monoclinic O5 V1 W1 in Cm, no. 8 / PET-OMat-S (machine-learned potential) / bulk modulus: 148 GPa